Computed values

An O atom (neighbours Zn at 1.95 Å (which has 4 O), Ga at 2.03 Å (5 O), In at 2.15 Å (3 O), In at 2.15 Å (6 O); 3.32 Å from the defect) at an O vacancy (charge +1; the missing O was bonded to 1 In, 1 Ga and 2 Zn; nearest metals In at 1.7 Å, Ga at 2.0 Å, Zn at 2.3 Å, Zn at 2.6 Å and Ga at 3.5 Å) in amorphous InGaZnO4 (cooled at 3 K/ps) was studied in HSE06 on r2SCAN geometries (remark: a learned potential made the glass; this form is never the stable one in HSE06), where its l = 0 component of the spin population in the atom's PAW augmentation sphere equals 0.003 electrons and its α minus β p-electron population in the atom's PAW sphere equals 0.044 electrons.